Computed values

amorphous InZnO_x (In/Zn = 1/5), Zn atom (bonded to 4 O; 3.64 Å from the defect) at interstitial H (charge +1; as a hydroxyl; nearest metals Zn at 2.4 Å, Zn at 2.5 Å, Zn at 2.5 Å, Zn at 2.6 Å and Zn at 2.7 Å); r2SCAN meta-GGA (remark: such values missed their lab check; a learned potential made the glass; includes a lasting rearrangement of the glass); electric quadrupole interaction constant C_Q(⁶⁷Zn) 24.8 MHz; η (EFG) 0.20
amorphous InGaZnO4 of low density (5.53 g/cm³), Zn atom (with a share of the trapped electrons; neighbours O at 1.88 and 2.10 Å; nearest metal Ga at 2.50 Å; 1.52 Å from the defect) at an O vacancy (charge 0; the missing O was bonded to 2 In, 1 Ga and 1 Zn; nearest metals Zn at 1.5 Å, Ga at 1.6 Å, In at 2.3 Å, In at 2.6 Å and Zn at 3.8 Å); HSE06 on r²SCAN geometries (remark: such values missed their lab check; a learned potential made the glass); electric quadrupole interaction constant C_Q(⁶⁷Zn) -45.7 MHz; η (EFG) 0.83